Simulation summary

compound & symmetry & system & theory & remark & result \\
\hline
InGaZnO4 (IGZO) & P2/m & Sn_Ga-Zn_Ga complex, Ga and Zn ordered in rows, charge +1, spin 1/2, about C1 symmetry, nucleus: O with 1 Ga at 1.94 Å and 2 Zn at 2.06 to 2.11 Å, with the most spin & r2SCAN on HSE06 geometries & - & ¹⁷O quadrupole coupling constant -6.69 MHz; spin density integrated over the atom's Voronoi cell 0.546 electrons \\
β-gallium(III) oxide & C2/m & point defect Bi_Ga, charge +1, spin 1/2, on the Ga site with 6 O at a mean 2.00 Å, about Cs symmetry, nucleus: O with 3 Ga at 1.89 to 2.12 Å and 1 Bi at 2.25 Å, 2.25 Å from the atom with the most spin, mean of 2 alike & r2SCAN on HSE06 geometries & - & ¹⁷O quadrupole coupling constant -1.95 MHz; spin density integrated over the atom's Voronoi cell 0.090 electrons \\
HfZrO4 (HZO) & Pc & point defect Co_Hf, polar orthorhombic phase, Hf and Zr in alternate (001) planes, charge -3, spin 1, about C1 symmetry, nucleus: O with 1 Hf at 2.08 Å, 2 Zr at 2.11 to 2.17 Å and 1 Co at 2.35 Å, 2.35 Å from the atom with the most spin & r2SCAN on HSE06 geometries & - & ¹⁷O quadrupole coupling constant 1.17 MHz; spin density integrated over the atom's Voronoi cell 0.018 electrons \\
HfSiO4 & I41/amd & F on O's site next to N on O's site, charge -1, spin 1/2, about Cs symmetry, nucleus: O with 1 Si at 1.65 Å and 2 Hf at 2.08 to 2.25 Å, 1.65 Å from the atom with the most spin, mean of 2 alike & PBEsol on HSE06 geometries & this charge is never the stable one; the sign means little, as η is near 1 & ¹⁷O quadrupole coupling constant 2.48 MHz \\